Computed values

Cu₂S₃Sn in Cm, monoclinic, Imm2 order by PBE => energy relative to the Cc order -0.459 meV/atom
AlInN₃Sc in Cm, monoclinic, Cm order with 57% unlike pairs by HSEsol (remark: doubtful: it includes the strain energy of another functional's geometry) => energy relative to the Cc order 8.555 meV/atom